Simulation summary

gaseous B(CH2tBu)Cl2, name: dichloro(neopentyl)borane
functional: ωB97M-V//ωB97X-D3(BJ)
remark: not checked against measurements
adiabatic electron affinity: 0.08 eV
anion vertical detachment energy: 1.09 eV

hydroxylated α-Al2O3(1-102), with 4.1 terminal OH and 4.1 bridging OH per nm², reaction O-H* + HfCl4 → O-HfCl3* + HCl (first ligand exchange), 1.22 nm² cell
functional: transition-state theory on RPBE//r²SCAN+rVV10
remark: r2SCAN+rVV10 missed its lab check on barriers; the products lie above the transition state
log10 of the rate constant of crossing the barrier in s⁻¹ (from an intermediate, 100 °C): -1.6
log10 of the rate constant of crossing the barrier in s⁻¹ (from an intermediate, 200 °C): 1.7
log10 of the rate constant of crossing the barrier in s⁻¹ (from an intermediate, 300 °C): 3.9
log10 of the rate constant of crossing the barrier in s⁻¹ (from an intermediate, 400 °C): 5.4

(2×2)-O_hcp/Ru(0001) at θ_O = 0.25, Ti atom (bonded to 4 I, and to O and 2 Ru of the surface) of intact adsorbed TiI4, adsorption density 0.99 nm⁻²
functional: r²SCAN ΔSCF on r²SCAN+rVV10 geometries
remark: its lab check passed, but had no case like this; partly dissociated, with a bond stretched by over 18%; its calibration, in a metal, may not carry over; at best metastable, as a reacted form is lower; a bond of the surface opens; less sure for a transition metal in a compound
core-level Ti 2p3/2 binding energy (from the Fermi level, calibrated to one measured line): 454.94 eV

reaction CF3CN(g) + e⁻ → CF3⁺(g) + CN(g) + 2e⁻, parent molecule: trifluoroacetonitrile
functional: ωB97M-V//ωB97X-D3(BJ)
thermochemical threshold energy at 0 K: 14.02 eV